Simulation summary

Compound; Symmetry; System; Theory; Approx. Ca share of PDOS(EF) [%]; Approx. Al share of PDOS(EF) [%]
Al2Ca; Fd-3m, no. 227; Ca randomly substituted for Al, 5.9 defects per 100 lattice sites, i.e. 9% of the Al sublattice; r2SCAN on PBEsol geometries; 54; 46